{"compound": "ScHf2N", "space_group": "P6_3/mmc, no. 194", "system": "-1.2% uniaxial deformation along [11-20]", "method": "PET-OMAD-S (machine-learned potential)", "remark": "without LO-TO splitting", "top optical phonon [cm-1]": 511}
{"compound": "SrKI3", "space_group": "Cmcm, no. 63", "system": "pressurized to 4 GPa", "method": "r²SCAN", "remark": "without LO-TO splitting", "top optical phonon [cm-1]": 173}
{"compound": "SnRuHf", "space_group": "F-43m, no. 216", "method": "GGA-PBEsol", "remark": "without LO-TO splitting", "top optical phonon [cm-1]": 161}
{"compound": "Lu4Ca3O9", "space_group": "R32, no. 155", "method": "MACE-MPA-0+D3(BJ) (machine-learned potential)", "remark": "without LO-TO splitting", "top optical phonon [cm-1]": 659}
{"compound": "AlCu2Pt", "space_group": "F-43m, no. 216", "method": "PET-OMat-S (machine-learned potential)", "remark": "without LO-TO splitting", "top optical phonon [cm-1]": 275}
{"compound": "ZnAgNi2", "space_group": "P4/mmm, no. 123", "system": "pressurized to 6 GPa", "method": "GGA-PBEsol", "remark": "without LO-TO splitting", "top optical phonon [cm-1]": 275}
{"compound": "ordered Mg0.25Cd0.75S", "space_group": "P3m1, no. 156", "system": "+3% uniaxial deformation along [0001], cell otherwise fixed", "method": "r²SCAN", "remark": "without LO-TO splitting", "top optical phonon [cm-1]": 347}
{"compound": "Pb6S3SeTe2", "space_group": "C2/m", "method": "HSE", "remark": "without LO-TO splitting", "top optical phonon [cm-1]": 186}
{"compound": "CuLiAuPSe4", "space_group": "I-4, no. 82", "method": "PET-MAD-S 1.6 (machine-learned potential)", "remark": "without LO-TO splitting", "top optical phonon [cm-1]": 379}
{"compound": "NiTiGe", "space_group": "P-6m2, no. 187", "system": "constrained to the TiIrGe lattice", "method": "GGA-PBEsol", "remark": "without LO-TO splitting", "top optical phonon [cm-1]": 229}
{"compound": "Y2Sc2AlN5", "space_group": "Immm", "method": "GGA-PBEsol", "remark": "without LO-TO splitting", "top optical phonon [cm-1]": 672}
{"compound": "ordered Sc0.2Ga0.8N", "space_group": "I4/m, no. 87", "method": "GGA-PBEsol", "remark": "without LO-TO splitting", "top optical phonon [cm-1]": 636}
{"compound": "IrCoNbSi2", "space_group": "I-4m2, no. 119", "method": "PET-OMat-S (machine-learned potential)", "remark": "without LO-TO splitting", "top optical phonon [cm-1]": 548}
{"compound": "RhPtW", "space_group": "I4mm, no. 107", "method": "MACE-MPA-0 (machine-learned potential)", "remark": "without LO-TO splitting", "top optical phonon [cm-1]": 211}
{"compound": "Mo2WVSi8", "space_group": "P4/mmm, no. 123", "method": "HISS", "remark": "without LO-TO splitting", "top optical phonon [cm-1]": 468}
{"compound": "Sr3InO", "space_group": "Pm-3m", "method": "HSE", "remark": "without LO-TO splitting", "top optical phonon [cm-1]": 220}